Calculated properties

Task: estimate the r²SCAN result for a Zn atom (neighbours O at 1.91, 1.97, 2.04 and 2.06 Å; nearest metal Zn at 2.89 Å; 3.25 Å from the defect) at interstitial H (charge +1; as a hydroxyl; nearest metals Zn at 2.4 Å, In at 2.6 Å, In at 2.8 Å, In at 2.9 Å and In at 3.0 Å) in amorphous In-Zn oxide (In:Zn = 2:1) (remark: not checked against measurements; a learned potential made the glass; the structure isn't a minimum in HSE06; without the cell's charged background, about 0.2 eV higher per unit of positive charge; with the core hole its sign may differ).
Answer: ΔE_B(Zn 1s, initial state) with respect to the pristine-film Zn average 0.62 eV and initial-state ΔBE(Zn 1s) vs. the same atom without the defect 0.32 eV

Q: What does r²SCAN give for a Zn atom (bonded to 5 O; to 6 O without the defect; 2.73 Å from the defect) at interstitial H (charge +1; as a hydroxyl; nearest metals Ga at 2.4 Å, Ga at 2.4 Å, Zn at 2.6 Å, Zn at 2.7 Å and In at 2.8 Å) in amorphous indium gallium zinc oxide with an atomic ratio of In:Ga:Zn = 1:2:1 (remark: not checked against measurements; a learned potential made the glass; without the cell's charged background, about 0.2 eV higher per unit of positive charge; with the core hole its sign may differ)?
A: The ΔE_B(Zn 1s, initial state) with respect to the pristine-film Zn average is 0.20 eV and the initial-state ΔBE(Zn 1s) vs. the same atom without the defect is 0.18 eV.

Task: estimate the r²SCAN result for a Zn atom (bonded to 4 O; 2.96 Å from the defect) at an O vacancy with one H 3.9 Å away (charge -1; as H on metal; the missing O was bonded to 1 Ga and 3 Zn; the metals nearest to the vacant site are Zn at 1.5 Å, Zn at 1.6 Å, Zn at 1.8 Å, Zn at 2.0 Å and Zn at 3.3 Å) in amorphous Ga-Zn oxide (Ga:Zn = 1:2) (remark: not checked against measurements; a learned potential made the glass; metals trap two of the electrons, and in HSE06 such forms are almost never as stable as charge +1; without the cell's charged background, about 0.2 eV higher per unit of positive charge; with the core hole its sign may differ).
Answer: ΔE_B(Zn 1s, initial state) with respect to the pristine-film Zn average -0.18 eV and initial-state ΔBE(Zn 1s) vs. the same atom without the defect -0.14 eV

Q: What does r²SCAN give for a Zn atom (bonded to 4 O; 3.50 Å from the defect) at interstitial H (charge +1; as a hydroxyl; nearest metals Zn at 2.4 Å, Zn at 2.5 Å, In at 2.7 Å, In at 2.7 Å and Zn at 3.0 Å) in a-InZnO (In:Zn = 1:2) (remark: not checked against measurements; a learned potential made the glass; without the cell's charged background, about 0.2 eV higher per unit of positive charge; with the core hole its sign may differ)?
A: The ΔE_B(Zn 1s, initial state) with respect to the pristine-film Zn average is 0.00 eV and the initial-state ΔBE(Zn 1s) vs. the same atom without the defect is 0.04 eV.

Q: What does r²SCAN give for a Zn atom (with a share of the trapped electrons; neighbours O at 1.91, 2.00 and 2.09 Å; nearest metal In at 2.51 Å; 3.61 Å from the defect) at interstitial H (charge -1; as a hydroxyl; nearest metals Zn at 2.5 Å, In at 2.6 Å, In at 2.8 Å, Zn at 2.8 Å and In at 3.5 Å) in a-InZnO (In:Zn = 1:1) (remark: not checked against measurements; a learned potential made the glass; it may ionize in a larger cell; metals trap two of the electrons, and in HSE06 such forms are almost never as stable as charge +1; includes a lasting rearrangement of the glass; without the cell's charged background, about 0.2 eV higher per unit of positive charge; with the core hole its sign may differ)?
A: The ΔE_B(Zn 1s, initial state) with respect to the pristine-film Zn average is 0.76 eV and the initial-state ΔBE(Zn 1s) vs. the same atom without the defect is 0.78 eV.

Task: estimate the r²SCAN result for a Zn atom (bonded to 5 O; 3.09 Å from the defect) at an O vacancy with one H 2.1 Å away (charge -1; as H on metal; the missing O was bonded to 3 In and 1 Zn; the metals nearest to the vacant site are Zn at 1.7 Å, In at 1.7 Å, In at 2.1 Å, In at 2.6 Å and Zn at 3.6 Å) in amorphous indium gallium zinc oxide with an atomic ratio of In:Ga:Zn = 2:1:2 (remark: not checked against measurements; a learned potential made the glass; it may ionize in a larger cell; metals trap two of the electrons, and in HSE06 such forms are almost never as stable as charge +1; without the cell's charged background, about 0.2 eV higher per unit of positive charge; with the core hole its sign may differ).
Answer: ΔE_B(Zn 1s, initial state) with respect to the pristine-film Zn average -0.25 eV and initial-state ΔBE(Zn 1s) vs. the same atom without the defect -0.14 eV

Task: estimate the r²SCAN result for a Zn atom (bonded to 4 O; 4.00 Å from the defect) at an O vacancy (charge +2; the missing O was bonded to 1 Ga and 2 Zn; nearest metals Zn at 1.8 Å, Ga at 2.4 Å, Zn at 2.5 Å, Zn at 2.7 Å and Ga at 2.8 Å) in amorphous indium gallium zinc oxide with an atomic ratio of In:Ga:Zn = 1:3:6 (remark: not checked against measurements; a learned potential made the glass; includes a lasting rearrangement of the glass; without the cell's charged background, about 0.2 eV higher per unit of positive charge; with the core hole its sign may differ).
Answer: ΔE_B(Zn 1s, initial state) with respect to the pristine-film Zn average 0.36 eV and initial-state ΔBE(Zn 1s) vs. the same atom without the defect -0.01 eV

Q: What does r²SCAN give for a Zn atom (bonded to 4 O; 3.56 Å from the defect) at an O vacancy with one H 2.6 Å away (charge +1; as H on metal; the missing O was bonded to 1 In and 3 Zn; the metals nearest to the vacant site are Zn at 2.4 Å, Zn at 2.6 Å, Zn at 2.7 Å, In at 2.9 Å and Zn at 3.1 Å) in a-InZnO (In:Zn = 1:5) (remark: not checked against measurements; a learned potential made the glass; includes a lasting rearrangement of the glass; without the cell's charged background, about 0.2 eV higher per unit of positive charge; with the core hole its sign may differ)?
A: The ΔE_B(Zn 1s, initial state) with respect to the pristine-film Zn average is 0.24 eV and the initial-state ΔBE(Zn 1s) vs. the same atom without the defect is 0.05 eV.

Q: What does r²SCAN give for a Zn atom (bonded to 4 O; 2.28 Å from the defect) at interstitial H (charge -1; as a hydroxyl; nearest metals Zn at 2.3 Å, Zn at 2.5 Å, Zn at 2.6 Å, Zn at 2.6 Å and Ga at 2.8 Å) in amorphous Ga-Zn oxide (Ga:Zn = 1:1) (remark: not checked against measurements; a learned potential made the glass; metals trap two of the electrons; without the cell's charged background, about 0.2 eV higher per unit of positive charge; with the core hole its sign may differ)?
A: The ΔE_B(Zn 1s, initial state) with respect to the pristine-film Zn average is 0.01 eV and the initial-state ΔBE(Zn 1s) vs. the same atom without the defect is -0.39 eV.

Q: What does r²SCAN give for a Zn atom (bonded to 5 O; 3.56 Å from the defect) at an O vacancy (charge 0; the missing O was bonded to 1 In, 2 Ga and 1 Zn; nearest metals In at 1.6 Å, Ga at 2.0 Å, Zn at 2.1 Å, Ga at 2.2 Å and Zn at 3.6 Å) in amorphous indium gallium zinc oxide with an atomic ratio of In:Ga:Zn = 1:3:2 (remark: not checked against measurements; a learned potential made the glass; with the core hole its sign may differ)?
A: The ΔE_B(Zn 1s, initial state) with respect to the pristine-film Zn average is 0.12 eV and the initial-state ΔBE(Zn 1s) vs. the same atom without the defect is -0.01 eV.

Q: What does r²SCAN give for a Zn atom (neighbours O at 1.95, 1.96, 2.04 and 2.10 Å; nearest metal Zn at 2.89 Å; 2.23 Å from the defect) at an O vacancy (charge +2; the missing O was bonded to 1 In, 1 Ga and 2 Zn; nearest metals Zn at 2.2 Å, Zn at 2.4 Å, Ga at 2.5 Å, In at 2.6 Å and Ga at 3.5 Å) in a-InGaZnO4 (remark: not checked against measurements; a learned potential made the glass; without the cell's charged background, about 0.2 eV higher per unit of positive charge; with the core hole its sign may differ)?
A: The ΔE_B(Zn 1s, initial state) with respect to the pristine-film Zn average is 0.50 eV and the initial-state ΔBE(Zn 1s) vs. the same atom without the defect is 0.73 eV.

Task: estimate the r²SCAN result for a Zn atom (bonded to 4 O; 2.54 Å from the defect) at interstitial H (charge +1; as a hydroxyl; nearest metals Zn at 2.4 Å, Zn at 2.5 Å, Zn at 2.5 Å, Zn at 2.6 Å and Zn at 2.6 Å) in a-GaZnO (Ga:Zn = 1:5) (remark: not checked against measurements; a learned potential made the glass; without the cell's charged background, about 0.2 eV higher per unit of positive charge; with the core hole its sign may differ).
Answer: ΔE_B(Zn 1s, initial state) with respect to the pristine-film Zn average -0.18 eV and initial-state ΔBE(Zn 1s) vs. the same atom without the defect -0.03 eV